First-principles data

NaHgH3 (Pm-3m) / DFT (r2SCAN) / density of states within about 0.4 eV of the Fermi energy: 0.103 states/eV per atom
Ba2MgInGe2 (No. 25) / revPBE+D3(BJ) / density of states within about 0.4 eV of the Fermi energy: 0.464 states/eV per atom
HfNbCN (No. 160), Ta substituting for Nb, 1 of 7 replaced / DFT (PBEsol) / density of states within about 0.4 eV of the Fermi energy: 0.304 states/eV per atom
WHfS4 (Pmma) / DFT (r2SCAN) / density of states within about 0.4 eV of the Fermi energy: 0.447 states/eV per atom
CaCu5-type LaNi5 (P6/mmm) / DFT (PBE) / density of states within about 0.4 eV of the Fermi energy: 1.111 states/eV per atom / spin polarization ratio near the Fermi energy: -33.07 % / largest local magnetic moment (spin contribution): 0.344 μB
Ag4AuBi (No. 5) / DFT (LDA) / density of states within about 0.4 eV of the Fermi energy: 0.308 states/eV per atom / enthalpy of mixing ΔH_mix from the R32 end members Au5Bi and Ag5Bi: -22.17 meV per atom
ordered Ge0.875Si0.125 (No. 146), Sb substituting for Ge (site 2 of 3), 7.14% Sb doping / DFT (LDA) / density of states within about 0.4 eV of the Fermi energy: 0.306 states/eV per atom
B19′ NiTi, Ag substituting for Ni, biaxial ε∥ = -1.5% on (010), 8.33% Ag / DFT (LDA) / density of states within about 0.4 eV of the Fermi energy: 0.979 states/eV per atom
TaWS2Se2 (No. 156), neutral Ta antisite on the W site, 24-atom supercell / DFT (PBE) (remark: doubtful) / density of states within about 0.4 eV of the Fermi energy: 0.460 states/eV per atom
HfTiSi4 (Amm2), Ta substituting for Hf, 1 in 9 / RPBE / density of states within about 0.4 eV of the Fermi energy: 0.294 states/eV per atom
CdMnO2 (No. 166), Al substituting for Mn, 1 of 7 replaced / DFT (LDA) (remark: not the ground state) / density of states within about 0.4 eV of the Fermi energy: 0.095 states/eV per atom / spin polarization ratio near the Fermi energy: 1.68 % / net magnetic moment of the simulation cell (spin only): 29.97 μB / largest local magnetic moment (spin contribution): 4.689 μB
alpha-titanium trichloride, Cd substituting for Ti, 12.5% Cd doping / PBE+D3(BJ) (remark: doubtful: the average over energy may be far from the value at the Fermi level itself, and can even change the other way) / density of states within about 0.4 eV of the Fermi energy: 0.502 states/eV per atom / spin polarization ratio near the Fermi energy: 87.96 %
CsO2 (cesium superoxide) (No. 139), F substituting for O, 1-in-16 doping, with -2% equibiaxial strain parallel to (001) / BLYP / density of states within about 0.4 eV of the Fermi energy: 1.295 states/eV per atom
TiRuO4 (No. 113), neutral O vacancy (next to 2 Ru and 1 Ti), 24-atom supercell / DFT (r2SCAN) / density of states within about 0.4 eV of the Fermi energy: 0.444 states/eV per atom
ZnAl3C3 (No. 160), Cd substituting for Zn, 14.3% Cd doping / DFT (PBEsol) (remark: doubtful) / density of states within about 0.4 eV of the Fermi energy: 0.389 states/eV per atom
TiW7 (No. 10) / DFT (r2SCAN) / density of states within about 0.4 eV of the Fermi energy: 0.467 states/eV per atom
Ag2InSn (No. 123) / AM05 / density of states within about 0.4 eV of the Fermi energy: 0.344 states/eV per atom
PdTaNbS6 (No. 8), neutral S vacancy (site 2 of 6), 27-atom supercell / DFT (LDA) / density of states within about 0.4 eV of the Fermi energy: 0.285 states/eV per atom
Ru2Co3Si5 (No. 123) / DFT (r2SCAN) / density of states within about 0.4 eV of the Fermi energy: 0.486 states/eV per atom
alpha-tungsten disilicide, Ga substituting for Si, biaxial ε∥ = -0.5% on (001), 5.56% Ga / DFT (PBEsol) / density of states within about 0.4 eV of the Fermi energy: 0.168 states/eV per atom
TaWMoP3 (Amm2) / WC / density of states within about 0.4 eV of the Fermi energy: 0.410 states/eV per atom
CuAlSnO4 (No. 74), neutral interstitial Cu, 28-atom supercell / DFT (r2SCAN) (remark: doubtful) / density of states within about 0.4 eV of the Fermi energy: 0.160 states/eV per atom / spin polarization ratio near the Fermi energy: -58.88 %
TiNb2N3 (No. 63) / r²SCAN+SOC / density of states within about 0.4 eV of the Fermi energy: 0.369 states/eV per atom
NbW3S2Se6 (P3m1), P substituting for Se (site 1 of 6), 1 in 18 / r²SCAN+D3(BJ) / density of states within about 0.4 eV of the Fermi energy: 0.298 states/eV per atom